First-principles data

DFT-r2SCAN gives Pb at the Σ5 (310)[001] symmetric tilt grain boundary in fcc Cu (substituting for Cu 1.1 Å from the boundary plane, one solute atom per 0.81 nm²) (remark: this method missed its lab check) a segregation energy from a substitutional site in bulk Cu (negative if bound) of -0.71 eV.